DFT results

At the PBEsol level, Ga₂Al₂PSb₂As in C2 (remark: doubtful) shows a ⟨ε_∞⟩ of 12.91 and a mean long-wavelength refractive index of 3.593.

At the LDA level, Na2HOCl in P21/m shows a ⟨ε_∞⟩ of 2.534 and a mean long-wavelength refractive index of 1.592.

At the PBEsol level, Cd₂HgZnS₄ in R3m (remark: doubtful) shows a ⟨ε_∞⟩ of 7.547, a lattice thermal conductivity (κ_xx + κ_yy + κ_zz)/3 at 300 K of 2.526 W/m-K, a phonon thermal conductivity perpendicular to the c-axis at 300 K of 3.102 W/m-K, a c-axis lattice thermal conductivity at 300 K of 1.376 W/m-K, a direction-averaged lattice contribution to the thermal conductivity at 300 K with every element isotopically pure of 2.579 W/m-K and a mean long-wavelength refractive index of 2.747.

At the PBEsol level, Be₂Zn₄Se₂Te₃S in Cm (remark: doubtful) shows a ⟨ε_∞⟩ of 7.596 and a mean long-wavelength refractive index of 2.756.

At the PBEsol level, K₄H₄TeS₃ in P1 (remark: doubtful) shows a ⟨ε_∞⟩ of 4.089 and a mean long-wavelength refractive index of 2.022.

According to r2SCAN+D3(BJ)-ATM, hexagonal La2O3 in P-3m1 has a ⟨ε_∞⟩ of 4.448, a mean long-wavelength refractive index of 2.109 and a birefringence n_∥ − n_⊥ relative to the optic axis of -0.028. Experiment gives La2O3 (P-3m1) an electronic permittivity of 4 (refractive index squared) and a refractive index of 2.03 (at 589 nm, only one index listed).

According to HLE16, rhombohedral perovskite LaGaO₃ (uniaxial [11̄00] strain of +3.6%) has a ⟨ε_∞⟩ of 5.612 and a mean long-wavelength refractive index of 2.369.

At the r2SCAN level, NaBa2AgBr6 in R3 shows a ⟨ε_∞⟩ of 3.126, a mean long-wavelength refractive index of 1.768 and a birefringence n_∥ − n_⊥ relative to the optic axis of -0.022.

According to r2SCAN, Al₂Te₃Se₂ in Cm has a ⟨ε_∞⟩ of 9.866 and a mean long-wavelength refractive index of 3.141.

According to PBEsol, NaGeAs in R3m (remark: doubtful) has a ⟨ε_∞⟩ of 12.70 and a mean long-wavelength refractive index of 3.564.

At the r2SCAN level, Fr₄Na₄Te₃Se in I4mm shows a ⟨ε_∞⟩ of 4.125, a mean long-wavelength refractive index of 2.031 and a birefringence n_∥ − n_⊥ relative to the optic axis of -0.018.

According to r2SCAN, BaSrTi₂N₄ in I4̄ has a ⟨ε_∞⟩ of 6.657, a mean long-wavelength refractive index of 2.580 and a birefringence n_∥ − n_⊥ relative to the optic axis of -0.113.